r²SCAN predicts that O-site vacancy in 9:1 In:Sn amorphous oxide (cation atomic ratio) (remark: a learned potential made the glass; probably too shallow; leaves out levels buried in the valence band; some of its traps are shallow in r2SCAN, and may ionise in a larger cell) has a SD over sites of the filled KS defect level, q = 0 of 0.25 eV.
r2SCAN+rVV10 predicts that the band of the bend of CH bonded to two C and Ru (mixed with the C-C stretch of CH bonded to two C and Ru; the 2nd highest in wavenumber of 3 such; 3 modes per cell) at the reacting site before the step O-H* + O-Ru(EtCp)* → (O)2Ru* + EtCpH (earlier: Ru(EtCp)(dmpd) binds at O-H and loses dmpd as Hdmpd; dmpd = 2,4-dimethylpentadienyl) on amorphous SiO₂ with 4.1 OH/nm² (slab model with a cell area of 1.5 nm²) (remark: such values missed their lab check in r2SCAN+rVV10; one small patch, and a learned potential made the glass) has an intensity-weighted mean harmonic frequency of 1052 cm^-1.
RPBE-D3//r2SCAN+rVV10 gives GaMe3 adsorbed on bare β-Si3N4(10-10) (molecular adsorbate, areal density 0.76 nm⁻²) (remark: not checked against measurements; partly dissociated, with a bond stretched by over 18%; at best metastable, as a reacted form is lower in r2SCAN+rVV10) an adsorption energy E_ads (negative = exothermic) of -1.36 eV.
ωB97X-D3(BJ) predicts that the protolysis reaction InF₃(g) + CH₃CH(CH₃)OH(g) → In(CH₃CH(CH₃)O)F₂(g) + HF(g) has a d(In-F) for the reacting bond of reactant 1 of 1.92 Å, a MBO of the reacting In–F bond in reactant 1 of 0.91, a net charge on the In atom in reactant 1 by Hirshfeld partitioning of 0.99 e, a length of the hydrogen–oxygen bond that reacts in the second reactant of 0.96 Å and a H-O Mayer BO (reacting bond, reactant 2) of 0.98.
r²SCAN predicts that an O atom (of a hydroxyl; neighbours Ga at 1.86 Å (which has 4 O), Zn at 1.97 Å (4 O); H at 0.986 Å; 0.99 Å from the defect) at interstitial H (charge +1; as a hydroxyl; nearest metals Ga at 2.4 Å, Zn at 2.4 Å, Ga at 2.7 Å, Ga at 2.7 Å and Zn at 2.9 Å) in amorphous GaZnO_x (Ga/Zn = 1/1) (remark: such values missed their lab check; a learned potential made the glass; includes a lasting rearrangement of the glass) has a ¹⁷O QCC (C_Q) of 7.22 MHz and an EFG tensor asymmetry of 0.55.
r²SCAN gives an In atom (with a share of the trapped electrons; neighbours O at 2.07, 2.11 and 2.19 Å; nearest metal In at 2.75 Å; 4.09 Å from the defect) at interstitial H (charge -1; as a hydroxyl; nearest metals Zn at 2.5 Å, In at 2.6 Å, Zn at 2.9 Å, In at 2.9 Å and Zn at 3.4 Å) in amorphous 1:1:4 indium-gallium-zinc oxide (remark: not checked against measurements; a learned potential made the glass; metals trap two of the electrons, and in HSE06 such forms are almost never as stable as charge +1; includes a lasting rearrangement of the glass; without the cell's charged background, about 0.2 eV higher per unit of positive charge; with the core hole its sign may differ) an In 1s BE shift (initial state only) vs. mean In BE of the defect-free film of 0.43 eV and an initial-state contribution to the In 1s binding energy shift, referenced to the same atom with no defect present of -0.10 eV.
r2SCAN ΔSCF gives Be on C's site next to O on C's site in C (space group Fd-3m) (charge 0, atom: Be with 3 C at 1.63 Å and 1 O at 1.68 Å, part of the defect) (remark: such values missed their lab check, which had only other elements; one k-point can split like atoms by about 0.3 eV) a Be 1s core-level binding energy shift relative to substitutional Be on the C site in charge state -2 of 3.50 eV.
HSE06 gives Ga vacancy near the pseudomorphic Al₀.₂₅Ga₀.₇₅N/GaN(0001) interface (interface 2: N-polar GaN(0001̄) against Al₀.₂₅Ga₀.₇₅N, site 4.2 Å into GaN with 4 N neighbours) (remark: one site in one model; a broken-symmetry spin state) a net spin polarization N↑ − N↓ in charge state +1 of 0.00 μB, a d_min(N–N) across the vacancy, q = +1 of 3.59 Å and a peak single-atom spin from Hirshfeld population analysis, on N, in the +1 charge state of 0.76 μB.
r²SCAN gives O hopping along the Ir/TiN coincidence interface (Ir(111) ∥ TiN(111), N-terminated) (domain-matched at 16:13 surface unit cells, 13.9° twist, TiN carrying strains of 0.8% and 0.8%) (remark: this method missed its lab check; an idealized interface; metastable, as the host can rebuild around the defect; some host atoms leave their sites in the lowest form) a ΔE for moving the solute from its most stable bulk Ir site to the segregation site (negative = downhill) of -2.55 eV.
r2SCAN+rVV10 on rescaled rev-vdW-DF2 geometries gives B/Ru(101̄0) (boron in the energetically favored site, area density 1.4 nm⁻²) (remark: the same calculation in rev-vdW-DF2 missed its lab check on pure metals) a reaction energy ΔE of BH₃(g) → B(ads) + 3/2 H₂(g) (ΔE < 0 exothermic) of -1.41 eV.
PBEsol at r2SCAN's lattice predicts that C on O's site next to interstitial Cu in α-Al2O3 (space group R-3c) (charge 0, C1 symmetry, local vibrational mode: the 2nd highest of 2) (remark: its lab check passed, but had no case like this; may lie within the host's longitudinal optical band) has a vibrational frequency in the harmonic approximation of 877 cm^-1.
r²SCAN predicts that alpha-WB (space group I4₁/amd, tetragonal) (remark: not checked against measurements) has a λep of 0.465, a transport electron-phonon coupling constant λtr along a of 0.529, a λtr along the c axis of 0.447 and a logarithmic average phonon frequency ω_log of 24.6 meV.
PBEsol ΔSCF on r2SCAN+rVV10 geometries predicts that a surface Ti atom (bonded to 5 N, and to Ga of the adsorbate; 0.1 Å below the adsorbate-free surface's top heavy atom) beside the adsorbed product of the step GaEt3 → GaEt2* + Et* on clean TiN(100) surface (θ = 0.86 nm⁻²) (remark: its lab check passed, but had no case like this; its calibration, in a metal, may not carry over; the product may have lower forms) has a binding energy of the Ti 2p3/2 photoemission line (zero at the Fermi level, calibrated using one measured line) of 454.58 eV.
ωB97M-V//ωB97X-D3(BJ) predicts that gaseous Mg(SiMe3)2 (name: bis(trimethylsilyl)magnesium) has a magnesium 3s content of the orbital containing the added electron in the relaxed negative ion of 37 %, a silicon 3p content of the orbital containing the added electron in the relaxed negative ion of 16 %, a silicon 3s content of the orbital containing the added electron in the relaxed negative ion of 8 %, a proportion of the additional electron's orbital in the relaxed negative ion not described by the free atoms' occupied shells of 33 % and an excess-electron orbital RMS radius (optimised anion) of 2.7 Å.
HSE06 on r2SCAN+rVV10 geometries gives rock-salt GaN co-doped with 16.7 at.% Zn and 16.7 at.% Sn (cation basis) (stress-free, Ga₃₂Zn₈Sn₈N₄₈ SQS supercell, one configuration) (remark: this method missed its lab check) a theoretical band gap Eg (counting any defect levels) of 1.65 eV.
LAK on r2SCAN geometries predicts that a Ga atom (bonded to 4 O; 2.48 Å from the defect) at interstitial H (charge -1; as a hydroxyl; nearest metals Ga at 2.5 Å, Ga at 2.5 Å, In at 2.6 Å, In at 2.7 Å and In at 2.8 Å) in amorphous 4:1:1 indium-gallium-zinc oxide (remark: such values missed their lab check; a learned potential made the glass; the structure isn't a minimum in HSE06; metals trap two of the electrons, and in HSE06 such forms are almost never as stable as charge +1) has a nuclear quadrupole coupling constant C_Q of ⁷¹Ga of 24.0 MHz.